According to HSE12s, Sn2Ge2RuP4 [P1] has an average volume per atom of 19.8 Å³ per atom. According to HSE06, Mg2HfO4 [C2/m] ((100)-plane biaxial strain: -2.25%) has a calculated smallest direct gap of 5.674 eV.